{"compound": "rhombohedral Pt2LaNaO6", "space_group": "R3, #146", "method": "HSE06 hybrid DFT", "HSE06 birefringence at 193 nm": 0.024, "real part of the complex refractive index at 193 nm from HSE06 bands": 2.71}